| Crystal | Symmetry | Case | Functional | Result |
|---|---|---|---|---|
| CuAl8 | - | thin (100)-oriented layer, ~8 Å thick ({110} of the parent cubic lattice), outermost Al replaced by Co | GGA-PBEsol | work function 4.7 eV |
| Sn2Se3 (tin sesquiselenide) | Cc | neutral V(Sn) (4-fold site), 30 atoms per supercell | r²SCAN | calculated widest gap near the Fermi level 0.759 eV; calculated gap between filled and empty levels 0.759 eV |
| Ca3SnSe4 | Pm-3m | - | GGA-PBEsol | elastic Debye temperature 296.5 K |
| Ca3FeN3 | Cmcm | (001) face, d_slab = 5.0 Å | GGA-PBEsol | density of states within about 0.2 eV of the Fermi level 0.351 states/eV per atom; spin polarisation near the Fermi level 40.16 %; largest spin moment on one atom 1.742 μB |